gaseous InEt, name: ethylindium by ωB97M-V//ωB97X-D3(BJ) → change in the cation's energy on relaxing from the neutral's geometry -0.27 eV
gaseous benzotriazole by ωB97M-V//ωB97X-D3(BJ) → change in the cation's energy on relaxing from the neutral's geometry -0.19 eV
gaseous EtCp, name: ethylcyclopentadienyl radical by ωB97M-V//ωB97X-D3(BJ) (remark: a ground state's spin is unsure; spin-contaminated) → change in the cation's energy on relaxing from the neutral's geometry 0.02 eV
gaseous Ta(GeH3)Cl4, name: tetrachloro(germyl)tantalum by ωB97M-V//ωB97X-D3(BJ) → change in the cation's energy on relaxing from the neutral's geometry (the cation is rearranged) -1.58 eV, change in the anion's energy on relaxing from the neutral's geometry -0.44 eV
gaseous AlMe(OtBu), name: (tert-butoxo)(methyl)aluminium by ωB97M-V//ωB97X-D3(BJ) → change in the cation's energy on relaxing from the neutral's geometry -0.90 eV, change in the anion's energy on relaxing from the neutral's geometry -0.27 eV
gaseous SnHF, name: fluorohydridotin by ωB97M-V//ωB97X-D3(BJ) → change in the cation's energy on relaxing from the neutral's geometry -0.15 eV, change in the anion's energy on relaxing from the neutral's geometry -0.08 eV
gaseous SiFClBrI, name: bromochlorofluoroiodosilane by ωB97M-V//ωB97X-D3(BJ) → change in the cation's energy on relaxing from the neutral's geometry -0.38 eV
gaseous BCl2(NHMe), name: dichloro(methylamino)borane by ωB97M-V//ωB97X-D3(BJ) → change in the cation's energy on relaxing from the neutral's geometry -0.38 eV
gaseous Cu(acac)(CNMe), name: (acetylacetonato)(methyl isocyanide)copper by ωB97M-V//ωB97X-D3(BJ) → change in the cation's energy on relaxing from the neutral's geometry -0.53 eV